Calculations on hafnium-site magnesium paired with a vacancy on the oxygen sublattice (Mg_Hf–V_O) in hafnium oxide HfO2 [No. 29] (charge -1, spin 1/2, on the O site with 3 Hf at a mean 2.10 Å, about C1 symmetry, nucleus: O with 2 Hf at 2.00 to 2.08 Å and 1 Mg at 2.12 Å, 3.18 Å from the atom with the most spin) with DD-PBE0 on HSE06 geometries (remark: the electron may be partly the host's own; the sign means little, as η is near 1) yield an electric quadrupole interaction constant eQV_zz/h of O-17 of 0.97 MHz.

Calculations on Hf on Al's site next to a vacancy of Al in α-Al2O3 [R-3c] (charge -3, spin 1/2, about C1 symmetry, nucleus: O with 3 Al at 1.84 to 1.91 Å and 1 Hf at 2.11 Å, 2.11 Å from the atom with the most spin) with r²SCAN on HSE06 geometries yield an electric quadrupole interaction constant eQV_zz/h of O-17 of 2.59 MHz and an atomic spin population (Voronoi partitioning) of 0.073 electrons.